Computed values

Compound & Theory & Shortest Sr-C bond in the coordination sphere of the central atom [Å] & Longest center-to-ligand Sr-C distance [Å] & IAO charge on the central Sr [e] & QTAIM charge on the central Sr [e] & Internuclear distance between the central atoms [Å] \\
\hline
gaseous [SrEt2]2 & PBE0-D3(BJ) & 2.546 & 2.779 & 1.78 & 1.53 & 3.160 \\